compound; case; theory; remark; ¹⁷O NMR quadrupolar coupling parameter C_Q [MHz]
non-crystalline Ga-Zn oxide of metal composition Ga:Zn = 1:2; "O atom (bonded to 1 Ga and 2 Zn; 2.68 Å from the defect) at interstitial H (charge -1; as H on metal; nearest metals Zn at 1.6 Å, Zn at 1.8 Å, Ga at 2.8 Å, Ga at 2.9 Å and Ga at 3.1 Å)"; LAK on r2SCAN geometries; "such values missed their lab check; a learned potential made the glass; usually not the lowest form at this charge"; 5.06